Computed values

rhombohedral BaPdCu2 in No. 160 was studied in DFT-r2SCAN, where its permittivity at 633 nm (ε1) equals -2.4 and its permittivity at 633 nm (ε2) equals 9.2.

tetragonal Sc2Ga8Al in No. 123 was studied in DFT-r2SCAN, where its permittivity at 633 nm (ε1) equals -16 and its permittivity at 633 nm (ε2) equals 37.

orthorhombic LaRhPtAl5 in No. 44 was studied in DFT-r2SCAN, where its permittivity at 633 nm (ε1) equals -1.3 and its permittivity at 633 nm (ε2) equals 19.

Within DFT-r2SCAN, Y2Sc3Pd4Si6 in Immm is found to have a permittivity at 633 nm (ε1) of 7.8 and a permittivity at 633 nm (ε2) of 18.

orthorhombic ZrGe2 in No. 63 was studied in DFT-r2SCAN, where its permittivity at 633 nm (ε1) equals 7.0 and its permittivity at 633 nm (ε2) equals 28.

Within DFT-r2SCAN, orthorhombic Ca2InGe in No. 38 is found to have a permittivity at 633 nm (ε1) of 7.4 and a permittivity at 633 nm (ε2) of 22.

WFe4Zn in F-43m was studied in DFT-r2SCAN, where its permittivity at 633 nm (ε1) equals 4.8 and its permittivity at 633 nm (ε2) equals 23.

Within r²SCAN+rVV10, rhombohedral Bi3As in No. 160 is found to have a permittivity at 633 nm (ε1) of -6.0 and a permittivity at 633 nm (ε2) of 48.

orthorhombic La2Ru3Si5 in No. 72 was studied in DFT-r2SCAN, where its permittivity at 633 nm (ε1) equals 6.6 and its permittivity at 633 nm (ε2) equals 17.

Within DFT-r2SCAN, hexagonal Y6RhAl2 in No. 189 is found to have a permittivity at 633 nm (ε1) of 0.00 and a permittivity at 633 nm (ε2) of 13.

SrRh in P63/mmc was studied in DFT-r2SCAN, where its permittivity at 633 nm (ε1) equals -2.8 and its permittivity at 633 nm (ε2) equals 7.6.

Within DFT-r2SCAN, orthorhombic SrNi4P2 in No. 65 is found to have a permittivity at 633 nm (ε1) of -3.2 and a permittivity at 633 nm (ε2) of 14.

Within DFT-r2SCAN, rhombohedral Hf2ZnN in No. 166 is found to have a permittivity at 633 nm (ε1) of 1.7 and a permittivity at 633 nm (ε2) of 22.

monoclinic Ba2Pd2In in No. 15 was studied in DFT-r2SCAN, where its permittivity at 633 nm (ε1) equals -4.8 and its permittivity at 633 nm (ε2) equals 14.

Within DFT-r2SCAN, cubic Ba2CaPdO6 in No. 225 is found to have a permittivity at 633 nm (ε1) of 2.6 and a permittivity at 633 nm (ε2) of 0.04.

trigonal MgAg7Al4 in No. 164 was studied in DFT-r2SCAN, where its permittivity at 633 nm (ε1) equals -4.9 and its permittivity at 633 nm (ε2) equals 25.

hexagonal LaPd2Cu3 in No. 191 was studied in DFT-r2SCAN, where its permittivity at 633 nm (ε1) equals -3.8 and its permittivity at 633 nm (ε2) equals 16.

Within DFT-r2SCAN, MoSi2-type FeAl2 in I4/mmm is found to have a permittivity at 633 nm (ε1) of 24 and a permittivity at 633 nm (ε2) of 22.

hexagonal CaRh6Si3As in No. 187 was studied in DFT-r2SCAN, where its permittivity at 633 nm (ε1) equals 6.5 and its permittivity at 633 nm (ε2) equals 23.

tetragonal Zr3Al2 in No. 136 was studied in DFT-r2SCAN, where its permittivity at 633 nm (ε1) equals 1.7 and its permittivity at 633 nm (ε2) equals 14.

Within DFT-r2SCAN, Zr2SnC MAX phase is found to have a permittivity at 633 nm (ε1) of 4.4 and a permittivity at 633 nm (ε2) of 16.

Within DFT-r2SCAN, orthorhombic V12MoGe3 in No. 47 is found to have a permittivity at 633 nm (ε1) of -3.6 and a permittivity at 633 nm (ε2) of 28.

Within DFT-r2SCAN, LaPd2As2 in P4/nmm is found to have a permittivity at 633 nm (ε1) of 3.3 and a permittivity at 633 nm (ε2) of 12.

Au6InGa in P4/mmm was studied in DFT-r2SCAN, where its permittivity at 633 nm (ε1) equals -15 and its permittivity at 633 nm (ε2) equals 12.

hexagonal LaCuGa in No. 194 was studied in DFT-r2SCAN, where its permittivity at 633 nm (ε1) equals -4.4 and its permittivity at 633 nm (ε2) equals 8.4.

Within DFT-r2SCAN, monoclinic Ba3Zn2In4 in No. 12 is found to have a permittivity at 633 nm (ε1) of -4.6 and a permittivity at 633 nm (ε2) of 21.

Within DFT-r2SCAN, SrIrGe3 in I4mm is found to have a permittivity at 633 nm (ε1) of -8.5 and a permittivity at 633 nm (ε2) of 14.

Sc4RuCu2Al in R-3m was studied in DFT-r2SCAN, where its permittivity at 633 nm (ε1) equals 3.9 and its permittivity at 633 nm (ε2) equals 16.

cubic SrLaMg4 in No. 216 was studied in DFT-r2SCAN, where its permittivity at 633 nm (ε1) equals -13 and its permittivity at 633 nm (ε2) equals 9.4.

Within DFT-r2SCAN, monoclinic Sc2Pt2Al3Ge in No. 8 is found to have a permittivity at 633 nm (ε1) of 1.0 and a permittivity at 633 nm (ε2) of 22.

monoclinic PtAu8Zn2 in No. 12 was studied in DFT-r2SCAN, where its permittivity at 633 nm (ε1) equals -11 and its permittivity at 633 nm (ε2) equals 10.

tetragonal La2Rh4AgSb3 in No. 115 was studied in DFT-r2SCAN, where its permittivity at 633 nm (ε1) equals 3.8 and its permittivity at 633 nm (ε2) equals 15.